Computed values

According to HSE06, CuMg₁₄NiO₁₆ (P4/mmm) has a calculated energy band gap of 3.02 eV.
At the r2SCAN+rVV10 level, C₆H₁₂Ga₄O₁₈P₆ (P1̄) shows a distance between the nearest hydrogen and carbon atoms of 1.09 Å, a distance between the nearest phosphorus and oxygen atoms of 1.51 Å and a distance between the nearest gallium and oxygen atoms of 1.80 Å.
At the r2SCAN level, Mg₂AgAu₄Zn (P4/mmm) shows an imaginary part of the interband dielectric function at 3 eV of 3.5 and an imaginary part of the interband dielectric function at 5 eV of 3.8.
At the r2SCAN shifted to the HSE06 gap level, Rb2SrV4O12 (P4/nbm) shows an index of refraction at 589 nm for light polarized perpendicular to the c-axis of 1.85 and a RI at 589 nm (along c) of 1.95.
At the r2SCAN level, IrPd2In3 (Cmmm) shows a real part of the dielectric function at 633 nm of -1.3 and an imaginary part of the dielectric constant at a wavelength of 633 nm of 7.7.
At the r2SCAN level, 119Sn Mössbauer spectroscopy of Sc₄SnO (C2/c) shows a δIS (Sn, rel. to CaSnO₃ or SnO₂) of 1.88 mm/s, a tin quadrupole splitting Δ of -2.01 mm/s, an electric field gradient Vzz at Sn of 24.0 ×10²¹ V/m² and a Sn quadrupolar asymmetry parameter ηQ of 0.22.
At the r2SCAN level, Sc₈TiGa₂ (C2/m) shows a Bader volume averaged over Sc sites of 16.7 Å^3, a Bader volume averaged over Ti sites of 37.1 Å^3 and a Bader volume averaged over Ga sites of 33.3 Å^3.
According to r2SCAN+U shifted to the HSE06 gap, Li3Ni2SbO6 (C2/m) has a direct absorption onset at α = 1 μm⁻¹ of 5.29 eV, a calculated E_onset − Eg of 0.58 eV, a direct absorption onset at α = 10 μm⁻¹ of 5.39 eV, an α at 589 nm (direct transitions only) of 0.00 per μm and a η_max of an ideal 0.5 μm thick solar cell (direct transitions only) of 0.0 %.
At the r2SCAN+rVV10 level, Ba₂InGaN (P2₁/m) shows an electric field gradient Vzz at In of -17.3 ×10²¹ V/m², an In quadrupolar asymmetry parameter ηQ of 0.33, a magnitude of the In quadrupole coupling constant of 323 MHz, a highest In NQR frequency of 53.4 MHz, an electric field gradient Vzz at Ga of -14.4 ×10²¹ V/m² and a Ga quadrupolar asymmetry parameter ηQ of 0.49.
According to r2SCAN, RbPrNb2O7 (Imma) has an electron effective mass along [100] of 0.38 m_0 and an electron effective mass along the c axis of 0.46 m_0.
At the HSE06 level, C5H7Br2ClN2O (P21/c) shows a calculated minimum direct band gap of 3.36 eV and a calculated band gap including spin-orbit coupling of 3.36 eV.
According to r2SCAN, BaMg₄Cu (Pmma) has a bulk modulus K of 29 GPa.
According to r2SCAN, Sc2SeS (R-3m) has a worst-axis resistivity scaling figure of merit ρ0 × λ of 34.5 ×10⁻¹⁶ Ω m².
At the r2SCAN level, CaPd2Ge2 (I4/mmm) shows an absorption cross section per unit volume of a small sphere in water from 400 to 700 nm of 29 μm²/μm³ and an absorption cross section per unit volume of a small sphere in water from 700 to 1350 nm of 6.9 μm²/μm³.
At the r2SCAN level, Mg₂Rh₅SnSi₂ (P4/mbm) shows a bare plasma frequency ωpl of 3.25 eV, a root-mean-square Fermi velocity of 5.13 ×10⁵ m/s, a product of resistivity and mean free path of 25.4 ×10⁻¹⁶ Ω m², a ħω_p,min of 2.06 eV, a largest principal value of ωp of 4.82 eV and a figure of merit ρλ along the optimal transport axis of 12.4 ×10⁻¹⁶ Ω m².
At the r2SCAN level, YPd (Pm3̄m) shows a formation enthalpy of -0.89 eV/atom. Experiment gives YPd (phase not stated) a formation enthalpy of -190 kJ/mol (298 K, high temperature calorimetry).
At the r2SCAN level, Yb₂Cu(BO₃)₂ (C2/m) shows an electric field gradient Vzz at Cu of 13.2 ×10²¹ V/m², a Cu quadrupolar asymmetry parameter ηQ of 0.05, a magnitude of the Cu quadrupole coupling constant of 70.4 MHz, a highest Cu NQR frequency of 35.2 MHz, an electric field gradient Vzz at B of 2.73 ×10²¹ V/m² and a B quadrupolar asymmetry parameter ηQ of 0.16.
At the r2SCAN level, Mg₂Ir₃P (R3̄m) shows an electric field gradient Vzz at Mg of -1.28 ×10²¹ V/m², a Mg quadrupolar asymmetry parameter ηQ of 0.00, a magnitude of the Mg quadrupole coupling constant of 6.18 MHz, a highest Mg NQR frequency of 1.85 MHz, an electric field gradient Vzz at P of -2.26 ×10²¹ V/m² and a P quadrupolar asymmetry parameter ηQ of 0.00.
According to HSE06, Pu₂(CN₂)₃ (C2/m) has a calculated energy band gap of 2.52 eV.
According to r2SCAN+rVV10, CaLaCuTeS₂ (Cmcm) has a mean Bader effective charge QB of Ca of 1.53 e, a mean Bader effective charge QB of La of 1.83 e, a mean Bader effective charge QB of Cu of 0.24 e, a mean Bader effective charge QB of Te of -1.06 e and a mean Bader effective charge QB of S of -1.27 e.
According to r2SCAN, RbPtF₆ (P1̄) has an atomic volume of 15.7 Å³/atom.
At the r2SCAN level, YRhInGa4 (P4/mmm) shows an electric field gradient Vzz at Y of -2.61 ×10²¹ V/m², an Y quadrupolar asymmetry parameter ηQ of 0.00, an electric field gradient Vzz at Rh of -0.77 ×10²¹ V/m², a Rh quadrupolar asymmetry parameter ηQ of 0.00, an electric field gradient Vzz at In of 6.30 ×10²¹ V/m² and an In quadrupolar asymmetry parameter ηQ of 0.00.
According to r2SCAN shifted to the HSE06 gap, Fr2NaYbF6 (Fm-3m) has a direct absorption onset at α = 10 μm⁻¹ of 9.98 eV, an α at 589 nm (direct transitions only) of 0.00 per μm and a η_max of an ideal 0.5 μm thick solar cell (direct transitions only) of 0.0 %.
According to r2SCAN, C8H20F4O4Te (P21) has an Eg (r2SCAN, no SOC) of 4.76 eV.